Simulation summary

When an O atom (neighbours Ga at 1.80 Å (which has 4 O), Ga at 1.86 Å (4 O), In at 2.22 Å (5 O)) in amorphous In-Ga oxide (In:Ga = 1:2) (defect-free, quenched sample 8, 1 eV broadening, energy scale calibrated to ZnO's measured peak) is calculated with r²SCAN with half a core hole (remark: such values missed their lab check; a learned potential made the glass), the onset of the O K-edge absorption (where the cross-section reaches 0.25 Mb) is 532.32 eV, the centroid of the O K-edge absorption (over 528 to 548 eV) is 539.18 eV, the peak energy of the O K-edge absorption (1st of 2 peaks) is 534.6 eV and the peak energy of the O K-edge absorption (2nd of 2 peaks) is 537.7 eV.
We ran LAK with a full core hole on r²SCAN geometries on an O atom (neighbours Ga at 1.85 Å (which has 4 O), Ga at 2.04 Å (5 O), Ga at 2.19 Å (5 O), In at 2.19 Å (7 O)) in a-InGaZnO4 (cooling rate 3 K/ps) (quenched, defect-free, sample ID 7, 1 eV broadening applied, energy calibrant: measured ZnO peak) (remark: such values missed their lab check; a learned potential made the glass) and found that its onset of the O K-edge absorption (where the cross-section reaches 0.25 Mb) is 532.35 eV, its centroid of the O K-edge absorption (over 528 to 548 eV) is 538.97 eV, its peak energy of the O K-edge absorption (1st of 3 peaks) is 534.5 eV, its peak energy of the O K-edge absorption (2nd of 3 peaks) is 541.1 eV and its peak energy of the O K-edge absorption (3rd of 3 peaks) is 545.0 eV.
We ran LAK with a full core hole on r²SCAN geometries on an O atom (neighbours Ga at 1.84 Å (which has 4 O), Ga at 1.87 Å (4 O), Ga at 1.88 Å (5 O); 1.93 Å from the defect) at an O vacancy (charge +2; the missing O was bonded to 3 Ga; nearest metals Ga at 2.0 Å, Ga at 2.1 Å, Ga at 2.7 Å, Ga at 2.9 Å and Ga at 3.3 Å) in amorphous gallium zinc oxide with an atomic Ga:Zn ratio of 5:1 (broadening width 1 eV, energies corrected to reproduce the experimental peak in ZnO) (remark: such values missed their lab check; a learned potential made the glass; includes a lasting rearrangement of the glass) and found that its onset of the O K-edge absorption (where the cross-section reaches 0.25 Mb) is 533.15 eV, its centroid of the O K-edge absorption (over 528 to 548 eV) is 538.84 eV, its peak energy of the O K-edge absorption (1st of 3 peaks) is 535.3 eV, its peak energy of the O K-edge absorption (2nd of 3 peaks) is 537.5 eV and its peak energy of the O K-edge absorption (3rd of 3 peaks) is 544.3 eV.
When an O atom (neighbours Ga at 1.86 Å (which has 5 O), Ga at 1.86 Å (3 O); 3.15 Å from the defect) at an O vacancy (charge 0; the missing O was bonded to 3 Ga; nearest metals Ga at 1.5 Å, Ga at 1.7 Å, Ga at 2.5 Å, Ga at 3.3 Å and Ga at 3.5 Å) in non-crystalline In–Ga–Zn oxide with [In]:[Ga]:[Zn] = 1:4:1 (broadening width 1 eV, energies corrected to reproduce the experimental peak in ZnO) is calculated with LAK with a full core hole on r²SCAN geometries (remark: such values missed their lab check; a learned potential made the glass), the onset of the O K-edge absorption (where the cross-section reaches 0.25 Mb) is 531.60 eV, the centroid of the O K-edge absorption (over 528 to 548 eV) is 538.42 eV, the peak energy of the O K-edge absorption (1st of 5 peaks) is 534.3 eV, the peak energy of the O K-edge absorption (2nd of 5 peaks) is 536.7 eV, the peak energy of the O K-edge absorption (3rd of 5 peaks) is 539.5 eV and the peak energy of the O K-edge absorption (4th of 5 peaks) is 542.7 eV.
We ran r²SCAN with half a core hole on an O atom (of a hydroxyl; neighbours In at 2.11 Å (which has 5 O), In at 2.12 Å (6 O); H at 0.973 Å; 0.97 Å from the defect) at interstitial H (charge +1; as a hydroxyl; nearest metals In at 2.7 Å, In at 2.7 Å, In at 2.8 Å, Ga at 3.0 Å and Ga at 3.4 Å) in amorphous In-Ga oxide (In:Ga = 1:1) (1 eV broadening, energy scale calibrated to ZnO's measured peak) (remark: such values missed their lab check; a learned potential made the glass) and found that its onset of the O K-edge absorption (where the cross-section reaches 0.25 Mb) is 533.18 eV, its centroid of the O K-edge absorption (over 528 to 548 eV) is 540.13 eV, its peak energy of the O K-edge absorption (1st of 2 peaks) is 534.5 eV and its peak energy of the O K-edge absorption (2nd of 2 peaks) is 540.2 eV.
We ran r²SCAN with half a core hole on an O atom (neighbours Ga at 1.88 Å (which has 4 O), Ga at 1.89 Å (4 O), In at 2.23 Å (6 O)) in amorphous indium gallium oxide with an atomic In:Ga ratio of 3:1 (quenched, defect-free, sample ID 5, 1 eV broadening applied, energy calibrant: measured ZnO peak) (remark: such values missed their lab check; a learned potential made the glass) and found that its onset of the O K-edge absorption (where the cross-section reaches 0.25 Mb) is 532.38 eV, its centroid of the O K-edge absorption (over 528 to 548 eV) is 538.84 eV, its peak energy of the O K-edge absorption (1st of 2 peaks) is 535.1 eV and its peak energy of the O K-edge absorption (2nd of 2 peaks) is 540.4 eV.
We ran r²SCAN with half a core hole on an O atom (neighbours In at 2.13 Å (which has 5 O), In at 2.14 Å (5 O), In at 2.29 Å (5 O), In at 2.29 Å (5 O); 2.79 Å from the defect) at an O vacancy (charge +2; the missing O was bonded to 3 In and 1 Zn; nearest metals In at 2.0 Å, Zn at 2.2 Å, In at 2.2 Å, In at 2.9 Å and Zn at 3.1 Å) in non-crystalline In–Ga–Zn oxide with [In]:[Ga]:[Zn] = 10:1:1 (broadening width 1 eV, energies corrected to reproduce the experimental peak in ZnO) (remark: such values missed their lab check; a learned potential made the glass; includes a lasting rearrangement of the glass) and found that its onset of the O K-edge absorption (where the cross-section reaches 0.25 Mb) is 531.50 eV, its centroid of the O K-edge absorption (over 528 to 548 eV) is 538.19 eV, its peak energy of the O K-edge absorption (1st of 3 peaks) is 533.5 eV, its peak energy of the O K-edge absorption (2nd of 3 peaks) is 536.6 eV and its peak energy of the O K-edge absorption (3rd of 3 peaks) is 540.2 eV.
We ran LAK with a full core hole on r²SCAN geometries on an O atom (neighbours In at 2.00 Å (which has 5 O), In at 2.04 Å (6 O), In at 2.19 Å (6 O)) in amorphous indium gallium oxide with an atomic In:Ga ratio of 2:1 (quenched, defect-free, sample ID 8, 1 eV broadening applied, energy calibrant: measured ZnO peak) (remark: such values missed their lab check; a learned potential made the glass) and found that its onset of the O K-edge absorption (where the cross-section reaches 0.25 Mb) is 531.46 eV, its centroid of the O K-edge absorption (over 528 to 548 eV) is 538.43 eV, its peak energy of the O K-edge absorption (1st of 4 peaks) is 533.1 eV, its peak energy of the O K-edge absorption (2nd of 4 peaks) is 536.1 eV, its peak energy of the O K-edge absorption (3rd of 4 peaks) is 537.9 eV and its peak energy of the O K-edge absorption (4th of 4 peaks) is 544.8 eV.